Computed values

Task: estimate the GGA-PBE result for HfZr<sub>2</sub>TiSi<sub>4</sub> (Pm, No. 6).
Answer: average nearest-neighbor distance around Hf (CN = 7) 2.750 Å

Task: estimate the PBE0@PBE result for InGaAlP<sub>3</sub> (Cm, No. 8).
Answer: calculated lowest direct bandgap 2.916 eV

Task: estimate the MACE-MPA-0 (machine-learned potential) result for the (100) facet of SnHfO<sub>4</sub> (Cmmm, No. 65) (6.8 Å film).
Answer: specific surface energy 0.8 J/m^2

In the lab, CaCl2 (hydrophilite, Pnnm) shows a formation enthalpy of -2.749 eV/atom (298.15 K).
Task: estimate the GGA-PBE result for calcium dichloride (Fm-3m, No. 225).
Answer: heat of formation -2.4 eV/atom

Task: estimate the revPBE+D3(BJ) result for Ba<sub>4</sub>Mg<sub>2</sub>In<sub>2</sub>SiGe<sub>3</sub> (Fmm2, No. 42) (remark: doubtful: it includes the strain energy of another functional's geometry).
Answer: mixing enthalpy with respect to Pmm2 Ba<sub>2</sub>MgInGe<sub>2</sub> and Pmm2 Ba<sub>2</sub>MgInSi<sub>2</sub> 0.919 meV atom⁻¹

Task: estimate the r2SCAN meta-GGA result for the point defect Ge<sub>P</sub> (next to 2 Al and 2 Ga) in Ga<sub>4</sub>Al<sub>4</sub>P<sub>3</sub>As<sub>5</sub> (Pm, No. 6) (1 in 6) (remark: doubtful: it includes the strain energy of another functional's geometry).
Answer: ΔE<sub>sub</sub> 1.9 eV

Task: estimate the GGA-PBE result for the point defect Ga<sub>Sn</sub> in chalcopyrite MgSnAs<sub>2</sub> (1 in 8).
Answer: ΔE<sub>sub</sub> 0.3 eV

Q: What does GGA-PBE give for the (110) facet of MnCoPd<sub>2</sub> (Pmmm, No. 47) (4.4 Å film)?
A: The electronic density of states near the Fermi level (within about 0.2 eV) is 1.030 states/eV per atom, the spin polarization ratio near the Fermi energy is -61.85 % and the largest on-site spin moment is 3.959 μ_B.